DFT results

CaPb₃Te₂Br₄ [Pm, No. 6] / rVV10 / bulk modulus 23 GPa
FrKCl2 [R-3m] / r2SCAN+D3(BJ) / electron effective mass 0.40 electron masses
Sc3CuO6 [P-1], -1.5% biaxial strain in the (010) plane / DD-r2SCANH / calculated band gap 2.50 eV
Zr₂CN [Pmmn, No. 59] / r2SCAN+SOC / density of states within about 0.2 eV of the Fermi level 0.206 states/eV per atom
InGa4Al3Sb8 [R3m] / DFT (PBEsol) / shear modulus (Hill average) 27.83 GPa / Young's modulus (Hill average) 70.55 GPa / elastic constant C11 91.71 GPa / elastic constant C12 32.68 GPa / elastic constant C13 26.98 GPa / elastic constant C33 98.61 GPa
LiNbO3-type MgTiO3 [R3c], +2% biaxial strain in the (10-10) plane, other dimensions held / DFT-LDA / energy relative to the unstrained cell 9.936 meV/atom / mean in-plane stress, positive in tension 7.593 GPa
tantalum diselenide [R3̄m, No. 166], +2% biaxial strain in the (0001) plane / rVV10 / density of states within about 0.2 eV of the Fermi level 0.642 states/eV per atom / mean Fermi velocity 4.267 10⁵ m/s / energy relative to the unstrained cell 7.666 meV/atom / mean in-plane stress, positive in tension 2.517 GPa
NbNiSi [Imma] / SevenNet-l3i5 (machine-learned potential) / bulk modulus 229 GPa
WMoO6 [R3m] / N12 / elastic constant C33 205.0 GPa / elastic constant C44 31.90 GPa / Poisson's ratio (Hill average) 0.365 / longitudinal speed of sound in a polycrystal 5.831 km/s / transverse speed of sound in a polycrystal 2.690 km/s / elastic Debye temperature 375.3 K
Mg₃Mn₃Se₄Te₂ [P3m1, No. 156], +2% biaxial strain in the (0001) plane / DFT (PBEsol) (remark: not the ground state) / magnetic moment 1.25 μB per atom
Sc2Mn3Fe [R-3m] / RPA@PBEsol (remark: doubtful: it includes the strain energy of another functional's geometry) / formation energy -0.14 eV per atom
Ba₂IrZnO₆ [Fm3̄m, No. 225], at 12 GPa / AM05+U (remark: not the ground state) / calculated band gap 0.00 eV